formula, symmetry, method, enthalpy of formation [eV atom⁻¹]
Mo2Co5Ir, Amm2, r2SCAN meta-GGA, 0.02
NaCuAlF6, P-31c, r2SCAN meta-GGA, -3.00
CrNi14Pt, P4/mmm, r2SCAN meta-GGA, 0.00
BaY5Zn6, Cmmm, r2SCAN meta-GGA, -0.28
PbMg3Cl8, R-3m, r2SCAN+rVV10, -1.97
Hf5Zr5Ga6, Amm2, r2SCAN meta-GGA, -0.56
Ti3Au4Al2, P-3m1, r2SCAN meta-GGA, -0.45
Rb2Os3TaO12, R-3m, r2SCAN meta-GGA, -1.70
K3NpO4, P2/c, r2SCAN meta-GGA, -2.47
Bi6WO12, R-3, r2SCAN meta-GGA, -1.54
KNa4Cu3F12, Im-3, r2SCAN meta-GGA, -2.39
CoIn2IO8, Cmmm, r2SCAN meta-GGA, -1.10